DFT results

| formula | symmetry | system | functional | energy position of the topmost occupied 4f state from r²SCAN+U [eV] | energy position of the first unoccupied 4f state from r²SCAN+U [eV] |
|---|---|---|---|---|---|
| DyHI$_{2}$ | #194 | U: 5, valence: 3 | r2SCAN+U, with Dy³⁺ and U = 5 eV | -4.1 | 2.4 |